Computed values

transition-state theory on rev-vdW-DF2//r2SCAN+rVV10 gives the reaction [C2H3O2]* + Ru(EtCp)2 → EtCp* + [C2H3O2]Ru(EtCp)* (Ru(EtCp)2 = bis(ethylcyclopentadienyl)ruthenium) at a full inhibitor layer of acetic acid (bound by AcOH → C2H3O2* + ½ H2; 5.6 per nm²) on bare TiN(100) surface (1.78 nm² cell, gas at 10 Pa) (remark: not checked against measurements; from a constrained structure, not a true saddle; the final products' energy is unknown; with estimated vibrations) a common logarithm of the net per-site reaction rate in s⁻¹ at 150 °C, competition from other reactions ignored of -56.4, a common logarithm of the net per-site reaction rate in s⁻¹ at 250 °C, competition from other reactions ignored of -45.8 and a common logarithm of the net per-site reaction rate in s⁻¹ at 350 °C, competition from other reactions ignored of -38.5.
DD-r2SCAN predicts that interstitial tantalum in baddeleyite-type hafnia (net spin 0 μB at charge +3 and 1 μB at charge +2) (remark: the spin is unsure; a lower electronic state was found; the host also self-traps holes; such values missed their lab check) has an Eem^vert (h⁺ capture, initial q = +2) of 2.83 eV and a vertical optical transition energy for hole ionization at q = +3 of 4.82 eV.
r2SCAN with HSE06 band edges predicts that interstitial zinc in rhombohedral aluminium fluoride (in the growth that favours it most, with chemical potentials relative to the elements of 0 eV for Zn) (remark: a lower state may be missing; an unsure finite-size correction; not checked against measurements) has a formation energy (charge +2, Fermi level at VBM) of -8.68 eV and a midgap formation energy of 1.84 eV.
PBE0-D3(BJ) predicts that gaseous TaO(OMe)3 has a dipole moment of 1.30 D, an ε_HOMO of -8.19 eV, a calculated ε_LUMO − ε_HOMO of 7.88 eV, an E_ZPE of 337.1 kJ mol⁻¹, a standard molar entropy at 298 K of 466 J/(mol K) and a harmonic wavenumber of the strongest infrared band of 1165 1/cm.
HSE06 predicts that H interstitial near the Si(111) interface with SiO2 (0.1 Å into the amorphous SiO2 from interface 2, bonded to 2 Si at charge +1, bonded to 1 Si at charge -1, Fermi level at the VBM of Si, against H2 molecules) (remark: one site in one model; not checked against measurements) has a ΔEf, charge state +1 of 0.53 eV, a ΔEf, charge state 0 of 1.47 eV and a ΔEf, charge state -1 of 2.32 eV.
r2SCAN+rVV10 gives one Kr atom in amorphous phase of Si2N2O (at one cell's bottleneck, in a ring of 6 Si, 5 N and 1 O atoms, centred 1.72 Å from the nearest atom of the undisturbed glass, closest contact Kr to Si 2.35 Å, at the transition state) (remark: a learned potential made the glass; bonds of the glass change) a Bader charge on Kr of -0.03 e, a max. atomic displ. (host atoms) of 0.96 Å and a ΔE_strain of the amorphous host of 3.54 eV.
LAK predicts that the yttrium palladium silicide Y3Pd2Si3 in Cmcm, orthorhombic (r2SCAN structure, axes a < b < c) has a G/A (ballistic) across (001) of 0.130 ×10¹⁵ S/m², a G/A (ballistic) across (100) of 0.271 ×10¹⁵ S/m², a G/A (ballistic) across (010) of 0.275 ×10¹⁵ S/m², a G/A (ballistic) across (110) of 0.266 ×10¹⁵ S/m², a G/A (ballistic) across (101) of 0.263 ×10¹⁵ S/m² and a G/A (ballistic) across (011) of 0.229 ×10¹⁵ S/m².
RPBE//r2SCAN+rVV10 gives the etch step *NbBr + *Br → NbBr2(g) (the Nb is an adatom, and takes Br from the terrace) on Nb(110) bearing 0.8 terrace Br per nm² (1.23 nm² cell) (remark: not checked against measurements; its electronic state is in doubt) a ΔE to the adsorbed final state, prior to desorption of 0.02 eV.
scalar-relativistic ωB97M-V predicts that the isolated neutral Zn–Re diatomic system (lowest electronic state found, head-on collision, by centre-of-mass energy) (remark: not checked against measurements) has a r_min(E = 300 eV) of 0.875 Å, a r_min(E = 1000 eV) of 0.657 Å and a r_min(E = 3000 eV) of 0.4827 Å.
PBE0-D3(BJ)//ωB97X-D3(BJ) predicts that the gas-phase dissociation InI2 → InI + I (remark: not checked against measurements) has a bond strength (BDE, 0 K) of 1.11 eV.
r2SCAN+rVV10//rev-vdW-DF2 predicts that Ir2Al9 in P21/c (remark: not checked against measurements) has a free energy of formation at 200 °C from harmonic phonons of -0.518 eV atom⁻¹, a free energy of formation at 300 °C from harmonic phonons of -0.516 eV atom⁻¹ and a free energy of formation at 400 °C from harmonic phonons of -0.513 eV atom⁻¹.
r2SCAN+rVV10//rev-vdW-DF2 predicts that the reaction H2* + F* → HF* + H* on Rh(111) (remark: not checked against measurements; the slab's lower magnetic state isn't used) has a reaction energy with each species adsorbed separately of -0.15 eV.
RPBE-D3//r2SCAN+rVV10 predicts that β-phase Si3N4(0001) with 6.0 NH2 and 6.0 NH per square nanometre and NO adsorbed on it (coverage 0.67 per nm², intact) (remark: not checked against measurements) has an electronic adsorption energy ΔE_ads, exothermic negative of -0.18 eV.
harmonic transition-state theory on RPBE//rev-vdW-DF2 gives the reaction CH3OH* + Cl* → CH3O* + HCl* on W(110) a 200 °C forward rate constant per site at unit coverages, log10(k/s⁻¹) of 2.4, a 300 °C forward rate constant per site at unit coverages, log10(k/s⁻¹) of 4.6, a 400 °C forward rate constant per site at unit coverages, log10(k/s⁻¹) of 6.1 and a log10 kb (s⁻¹ per site, unit coverages) at 300 °C of 11.4.
RPBE//rev-vdW-DF2 gives cyclo[CCCHCHCCCHCH]* on Al/Ir-terminated IrAl(110) (remark: the same calculation in rev-vdW-DF2 missed its lab check) an E_form using CH4 gas and H2 gas as references of 12.58 eV.
PBE0-D3(BJ) gives the gas-phase reaction TaH5 + H2O → TaH4(OH) + H2 an absolute value of the TS imaginary frequency of 1183 1/cm, an interatomic distance between oxygen and hydrogen in the transition state, for the bond that breaks of 1.231 Å, an interatomic distance between tantalum and hydrogen in the transition state, for the bond that breaks of 1.894 Å, a forming H-H bond length in the transition state of 1.027 Å and a length of the incipient Ta-O bond at the first-order saddle point of 2.114 Å.
scalar-relativistic r2SCAN predicts that the isolated neutral Cr–Ru diatomic system (lowest electronic state found, positive if the Ru end is positive) has a dipole moment μ at an interatomic distance of 2 Å of -0.61 D.
r2SCAN-D4//PBE0-D3(BJ) gives the gas-phase reaction CrO2(OEt)2 → CrO2(OEt) + OEt (remark: not checked against measurements) a reaction enthalpy for bond cleavage at 298 K of 324.6 kJ mol⁻¹.
r2SCAN+rVV10 gives TiCl4 adsorbed on the fluorinated m-ZrO2(-111) surface with a surface F density of 18.0 nm⁻² (coverage 0.75 per nm², intact) (remark: partly dissociated, with a bond stretched by over 18%; the surface is metastable, as it has a lower form; a bond of the surface opens) an adsorbate net charge from Bader analysis of 0.14 e and an E_vac(after adsorption) − E_vac(before adsorption) of 0.29 eV.
r2SCAN with HSE06 band edges gives platinum substituting for silicon in beta-silicon carbide (with the pure elements as reservoirs) (remark: not checked against measurements) a midgap formation energy of 4.96 eV and a lowest-formation-energy charge state at midgap of 1 e.
B2GP-PLYP-D3(BJ)//ωB97X-D3(BJ) gives gaseous BHMe (name: hydrido(methyl)boron) an adiabatic ionization energy of 6.94 eV.
RPBE on r2SCAN geometries gives interstitial tungsten in dititanium nitride (Ti2N) in P4_2/mnm, tetragonal (remark: not checked against measurements; it pushes an atom of Ti off its site) a solution energy of W relative to bulk W of 6.31 eV.
ωB97M-V//r2SCAN+rVV10 gives SiMe4 adsorbed on a free monolayer of MoS2, with one top S in 16 missing (coverage 0.72 per nm², intact) (remark: not checked against measurements) an electronic adsorption energy ΔE_ads, exothermic negative of -0.51 eV.
PBE0-D3(BJ) gives the gas-phase reaction GaMe3(NH2Me) → GaMe3 + MeNH2 an initial-state Ga-N bond length for the ligand that is lost of 2.171 Å, a total Wiberg-Mayer bond order to the dissociating ligand of 0.39, a relaxed force constant of the bond that breaks of 74 N/m, a q_Bader(LG), reactant (LG = leaving group) of 0.11 e and an electronic dissociation energy with fragments kept at their geometries in the reactant of 101 kJ mol⁻¹.